Calculated properties

ZrMn₆Ge₅Sb (space group P-6m2, #187) by r²SCAN → normalized volume derivative of the magnetic moment, (V/M)(dM/dV) 1.20, inverse volume compressibility 126 GPa
Co₃Al₄ (space group R-3m, #166) by r²SCAN → E_form -0.42 eV atom⁻¹
Zr₅Te₈ (space group C2/m, #12) by r2SCAN+rVV10 → D(E_F) with spin-orbit interaction 0.44 per eV per atom
CsRb2Ag2Cl7 (space group I4/mmm) by r2SCAN+rVV10 → R at λ = 450 nm 1 %, R at λ = 550 nm 4 %, R at λ = 633 nm 19 %, R at λ = 650 nm 25 %
Fe₄Pt (space group I4/m, #87) by r²SCAN → stiffness coefficient c16 40.6 GPa
Fe₂Ta₂O₇ (space group C2/m, #12) by r2SCAN+U → volume per atom 13.9 Å3/atom
Rb₃As₂Br₆Cl₃ (space group P-3m1, #164) by r2SCAN+rVV10 shifted to the HSE06 gap → calculated absorption onset energy minus bandgap 0.06 eV, direct absorption onset at α = 10 μm⁻¹ 3.03 eV, linear absorption coefficient (direct transitions, 589 nm) 0.00 per μm, η_max of an ideal 0.5 μm thick solar cell (direct transitions only) 8.9 %
Sc₄RuZn₃ (space group P4/mmm, #123) by r²SCAN → V_zz(Ru) 5.39 ×10²¹ V/m², η_Q(Ru) 0.00, absolute value of eQV_zz/h at the ruthenium nucleus 60.0 MHz, highest NQR transition frequency for Ru 18.0 MHz
Ba₂CeBe₂P₄ (space group C2/m, #12) by r²SCAN → E_form -1.10 eV atom⁻¹
BaAcAlS4 (space group P21/m) by r2SCAN+rVV10 → valence-band separation E_v1 − E_v2 0.25 eV
CaNiVO(PO₄)₂ (space group Pnma, #62) by r2SCAN+U → electron band mass 12.00 m_0
KLi₃PbO₄ (space group P-1, #2) by r²SCAN → shear modulus μ 36.5 GPa, E 92.9 GPa, Poisson ratio (ν) 0.27, density 4.97 g/cm3, inverse volume compressibility 66.0 GPa, universal anisotropy index A^U 0.34
BaNi₃As₂ (space group C2/m, #12) by r²SCAN → DOS at the Fermi level 0.79 per eV per atom
USbSe (space group P4/nmm, #129) by r2SCAN+rVV10 → μ_U 2.58 μB, μ_Sb -0.05 μB, μ_Se -0.05 μB [experiment: ordered moment = 1.5 μB (ZrSiS type, for U)]
La₃In₅S₁₂ (space group Ia-3d, #230) by HSE06 → calculated minimum direct band gap 2.51 eV, calculated band-gap energy (incl. SOC) 2.50 eV
Ca₂Mg₃Au₄ (space group P2₁/c, #14) by r²SCAN → 5d-projected electron count per Au site in the occupied bands 9.8, barycentre of the filled part of the Au 5d band referenced to the Fermi energy -4.93 eV